crystal, symmetry, case, method, remark, result, measured
lanthanum lutetium oxide, #62, "+2% [100] uniaxial strain, lateral dimensions fixed", r2SCAN+SOC, -, computed band gap 4.46 eV, "unstrained LaLuO3 (perovskite, Pnma): optical gap = 5.6 eV"
Au2InSb, #166, -, HSE06 hybrid DFT, -, volume 23.0 Å³/atom, -
Mg4CaSrP2As2, #8, -, GGA-PBEsol, -, bulk modulus 55 GPa, -
magnetite (Fe3O4), Fd-3m, +1.5% uniaxial strain along [001], r2SCAN+rVV10, -, "density of states within about 0.4 eV of the Fermi level 0.469 states/eV per atom; spin polarisation near the Fermi level -99.86 %; largest spin moment on one atom 3.958 μB; energy relative to the unstrained cell 1.031 meV/atom; uniaxial stress, positive in tension 2.104 GPa", "unstrained Fe3O4 (Fd-3m): ordered moment = 3.82 μB (single crystal, for Fe, 298 K, A (tetrahedral) site, 1.2% Ti, room temperature uncertain)"
SnGe2N4, #74, -, GGA-PBEsol, -, volume 11.0 Å³/atom, -
La2Rh2Ag, P2/m, -, HSE12s, -, density of states within about 0.2 eV of the Fermi level 0.461 states/eV per atom, -
Zn2AgY3, #123, -, HSE06 hybrid DFT, -, elastic constant C33 97.85 GPa; elastic constant C44 42.82 GPa; Poisson's ratio (Hill average) 0.267; longitudinal speed of sound in a polycrystal 4.288 km/s; transverse speed of sound in a polycrystal 2.417 km/s; elastic Debye temperature 279.7 K, -
AlScPAs, #160, under biaxial strain of -0.5% in the (11-20) plane, r2SCAN meta-GGA, -, volume 24.3 Å³/atom, -
NiCu2Pt6Co3, #12, -, r2SCAN meta-GGA, -, density 15.73 g/cm³; mean distance to the nearest neighbour 2.628 Å; lattice constant a 4.692 Å; lattice constant b 8.093 Å; lattice constant c 8.659 Å; β of the conventional cell 100.1 °, -
RuV7, #229, -, r2SCAN meta-GGA, -, density of states within about 0.2 eV of the Fermi level 1.361 states/eV per atom, -
Mn5Ge, P-3m1, -, r2SCAN meta-GGA, -, net moment 3.07 μB/atom, -
LiY2O3H, Immm, -, MACE-MPA-0 (machine-learned potential), -, lowest optical phonon at the zone centre (negative if imaginary) 103.7 cm⁻¹, -
Rb3PSe4, #217, -, vdW-DF2, -, computed smallest direct gap 1.484 eV, -
ordered Ta0.5Nb0.5W5, #2, -, GGA-PBEsol, without LO-TO splitting, top optical phonon 253 cm-1, -
Na3Fr2I2Cl3, #8, -, r2SCAN meta-GGA, -, bulk modulus 14 GPa, -
WV6Ge, #200, -, HSE06 hybrid DFT, without LO-TO splitting, top optical phonon 309 cm-1, -